DFT results

transition-state theory on r2SCAN+rVV10 run on clean (111) surface of copper, bis(ethylcyclopentadienyl)ruthenium adsorbed on a full inhibitor layer of butyl(dimethylamino)dimethylsilane (bound by SiMe2(nBu)(NMe2) → SiC8H20N* + ½ H2; 1.3 per nm²), less one molecule per cell,, 1.48 nm² cell, gas at 10 Pa (remark: not checked against measurements; with estimated vibrations) finished: log10 θ_mol,eq (fractional, non-reactive) at 250 °C = -4.4
transition-state theory on r2SCAN+rVV10 run on bare TiN(100), (ethylcyclopentadienyl)(pyrrolyl)ruthenium adsorbed on a full inhibitor layer of acetic acid (bound by AcOH → C2H3O2* + ½ H2; 5.6 per nm²), less one molecule per cell,, 1.78 nm² cell, gas at 10 Pa (remark: not checked against measurements; its electronic state is in doubt; with estimated vibrations) finished: log10 θ_mol,eq (fractional, non-reactive) at 250 °C = -0.5
transition-state theory on r2SCAN+rVV10 run on clean (110) surface of tungsten, WF6 adsorbed on a full inhibitor layer of aniline (bound by aniline → C6H6N* + ½ H2; 2.7 per nm²), less one molecule per cell,, 1.48 nm² cell, gas at 10 Pa (remark: not checked against measurements; with estimated vibrations) finished: log10 θ_mol,eq (fractional, non-reactive) at 400 °C = 0.0
transition-state theory on r2SCAN+rVV10 run on amorphous SiO2 with 4.1×10¹⁴ OH/cm², bis(N,N'-diisopropylacetamidinato)manganese adsorbed, 1.45 nm² cell, gas at 10 Pa (remark: not checked against measurements; one patch of a glass that a learned potential made; the slab has a lower form) finished: log10 θ_mol,eq (fractional, non-reactive) at 250 °C = -0.5
transition-state theory on optB88-vdW//r2SCAN+rVV10 run on amorphous HfO2 with 6.7×10¹⁴ OH/cm², HfCl4 adsorbed on a full inhibitor layer of p-toluidine (bound by toluidine + OH* → C7H8N* + H2O; 4.2 per nm²), 1.19 nm² cell, gas at 10 Pa (remark: not checked against measurements; one patch of a glass that a learned potential made; with estimated vibrations) finished: log10 θ_mol,eq (fractional, non-reactive) at 250 °C = -8.3
transition-state theory on optB88-vdW//r2SCAN+rVV10 run on bare Pt(111), bis(acetylacetonato)dicarbonylruthenium adsorbed, 1.67 nm² cell, gas at 10 Pa (remark: not checked against measurements; its electronic state is in doubt; the adsorbed molecule has a nearly broken bond) finished: log10 θ_mol,eq (fractional, non-reactive) at 250 °C = 0.0
transition-state theory on optB88-vdW//r2SCAN+rVV10 run on clean (0001) surface of ruthenium, TiBr4 adsorbed on a full inhibitor layer of butanethiol (bound by BuSH → C4H9S* + ½ H2; 5.7 per nm²), 1.57 nm² cell, gas at 10 Pa (remark: not checked against measurements; with estimated vibrations) finished: log10 θ_mol,eq (fractional, non-reactive) at 400 °C = -7.5
transition-state theory on optB88-vdW//r2SCAN+rVV10 run on bare cubic TaN(100), distorted, tetrakis(dimethylamido)hafnium adsorbed on a full inhibitor layer of ethanol (bound by EtOH → C2H5O* + ½ H2; 7.8 per nm²), 1.54 nm² cell, gas at 10 Pa (remark: not checked against measurements; its electronic state is in doubt; the ideal slab's distortion is peculiar to this cell; with estimated vibrations) finished: log10 θ_mol,eq (fractional, non-reactive) at 250 °C = -8.6
transition-state theory on optB88-vdW//r2SCAN+rVV10 run on amorphous Al2O3 with 7.2×10¹⁴ OH/cm², bis(acetylacetonato)dicarbonylruthenium adsorbed, 2.22 nm² cell, gas at 10 Pa (remark: not checked against measurements; one patch of a glass that a learned potential made; the slab has a lower form) finished: log10 θ_mol,eq (fractional, non-reactive) at 250 °C = -1.9
transition-state theory on optB88-vdW//r2SCAN+rVV10 run on clean germanium (100) surface with p(2×2) ordering of buckled dimers, (tert-butyl)phosphine adsorbed, 1.28 nm² cell, gas at 10 Pa (remark: not checked against measurements) finished: log10 θ_mol,eq (fractional, non-reactive) at 250 °C = -1.0
transition-state theory on rev-vdW-DF2//r2SCAN+rVV10 run on amorphous Si3N4 with 4.3 NH2 and 4.3 NH per nm², carrying the product of RuCpEt(CO)2 → RuC9H10O2* (with new covalent bonds), H2 adsorbed, 1.16 nm² cell, gas at 10 Pa (remark: not checked against measurements; one patch of a glass that a learned potential made; the reference surface relaxed to a lower form; the slab has a lower form) finished: log10 θ_mol,eq (fractional, non-reactive) at 250 °C = -7.9
transition-state theory on rev-vdW-DF2//r2SCAN+rVV10 run on H-passivated Si(110) with a single H bonded to every outermost Si atom, bis(cyclopentadienyl)ruthenium adsorbed, 1.25 nm² cell, gas at 10 Pa (remark: not checked against measurements) finished: log10 θ_mol,eq (fractional, non-reactive) at 250 °C = -9.0
transition-state theory on optB88-vdW//r2SCAN+rVV10 run on clean (110) surface of molybdenum, MoO2Cl2 adsorbed on a full inhibitor layer of butyltrihydroxysilane (bound by Si(nBu)(OH)3 → SiC4H11O3* + ½ H2; 5.2 per nm²), 1.54 nm² cell, gas at 10 Pa (remark: not checked against measurements; the adsorbed precursor is ionized, so this holds only at about one per cell; the reference layer relaxed to a lower form; with estimated vibrations) finished: log10 θ_mol,eq (fractional, non-reactive) at 400 °C = -5.9